First-principles data

## clean (110) surface of molybdenum, reaction AcOH → C2H3O* + O* + H* (in which further bonds part too; AcOH = acetic acid), supercell area of 1.12 nm²
r2SCAN+rVV10 results
Bader charge on the reacting H atom in the transition state: 0.13 e